First-principles data

Mg₂SnZn₃S₃Se₃(10-10) surface [No. 157], 6.0 Å film by DFT (r2SCAN) → VBM depth below vacuum 5.10 eV
Re₃N(11-20) surface [No. 187], 8.4 Å film by DFT (r2SCAN) → E_surf 3.89 J/m^2
Ge₂Sc₂SeTe₄ [No. 8] by DFT-PBEsol → volume 26.9 Å³ per atom
Zn₂PBr [No. 156], 2D slab, 1 layer by DFT (LDA) (remark: doubtful) → EA 4.27 eV
Sb₂Te₃(100) surface [No. 71], 6.5 Å film by DFT-PBEsol → avg. NN distance rNN 2.963 Å, slab thickness between the outermost nuclei 5.748 Å, min. internuclear distance 2.824 Å
Sc₃InGa₂N₆ [No. 146] by DFT-PBE → directional harmonic mean hole mass ⟨1/mh*⟩⁻¹ 2.229 m_e, Hill shear modulus 56.14 GPa, Hill-averaged Young's modulus 148.6 GPa, highest Γ-point phonon frequency of the simulation cell 620.1 cm^-1, energy relative to the composition-weighted average of ScInN₂ and ScGaN₂ in their P3m1 forms -7.723 meV per atom, νH 0.324
GeBi2Te4 [R-3m], neutral Cu interstitial, 28-atom cell, from the pure elements by BLYP (remark: doubtful: it includes the strain energy of another functional's geometry) → energy of formation 1.02 eV
Y2ScAlN4 [R-3m], (11-20) surface, 8.2 Å film by DFT-PBE → avg. NN distance rNN 2.127 Å, slab thickness between the outermost nuclei 6.709 Å, min. internuclear distance 1.926 Å